Computed values

HSE gives RbHgGeF6 [C2/m] (remark: without LO-TO splitting) a highest phonon wavenumber at q = 0 (without LO–TO splitting) of 645 cm-1.

r²SCAN gives Lu3GaZr2F20 [C2/c] (remark: without LO-TO splitting) a highest phonon wavenumber at q = 0 (without LO–TO splitting) of 666 cm-1.